Calculated properties

Compound	Case	Functional	Remark	Rise of the departing fragment at 104.8 fs [Å]	Rise of the departing fragment at 133.3 fs [Å]	Rise of the departing fragment at 167.43 fs [Å]	Rise of the departing fragment at 204.72 fs [Å]	Rise of the departing fragment at 255.43 fs [Å]	Rise of the departing fragment at 309.36 fs [Å]
aminated monoclinic HfO2(001), with 3.8 bridging NH2 and 3.8 bridging OH per nm², then modified (added HCl: 1.9 per nm²)	recoil ejection of HfCl from the surface, Hf at z_top − 3.18 Å (z_top = highest atom), HfCl kicked as one unit along the outward normal with its shared ligands, bonded to the surface via 6 Hf-O and 1 Cl-Hf, A = 1.06 nm², T = 0 K, 25.11 eV recoil, single trajectory, fragment = kicked atoms + ligands that went with them − any that came off	r2SCAN molecular dynamics	may be off, as the trajectory didn't conserve energy well	3.51	4.00	4.50	5.00	5.50	6.00